Calculated properties

Task: estimate the rev-vdW-DF2 result for Mo in place of one Si atom in the top plane of the Si-terminated hexagonal MoSi2(10-11) surface.
Answer: height of the molybdenum atom over the uppermost atoms of the pristine surface -0.06 angstrom, Mo displacement from the ideal lattice site 0.21 angstrom, nearest-neighbor Mo–Si distance 2.46 angstrom, d_Mo–Mo (Mo atom to closest Mo) 2.48 angstrom, AIM atomic charge q_Mo 0.23 e and greatest distance moved by a host atom 0.30 angstrom

Task: estimate the rev-vdW-DF2 result for Mo in place of one Ti atom 4.7 Å below the Si-terminated C54-TiSi2(111) surface (axes a < b < c) (remark: the clean surface is partly reconstructed).
Answer: height of the molybdenum atom over the uppermost atoms of the pristine surface -4.70 angstrom, Mo displacement from the ideal lattice site 0.02 angstrom, nearest-neighbor Mo–Si distance 2.54 angstrom, AIM atomic charge q_Mo 0.14 e and greatest distance moved by a host atom 0.05 angstrom